Calculated properties

1. monoclinic Ti3TaNbRu5 (Pm): AM05+SOC (remark: doubtful: it includes the strain energy of another functional's geometry) enthalpy of mixing ΔH_mix from the P2/m end members Ti3Nb2Ru5 and Ti3Ta2Ru5 0.262 meV/atom